Computed values

Al₄Cu₃Pt₂ (P2/m), copper-site palladium (PdCu) (next to 5 Al, 2 Cu and 3 Pt), 1 out of 12 | r2SCAN | average DOS within approximately ±0.4 eV of the Fermi level 0.321 states/eV per atom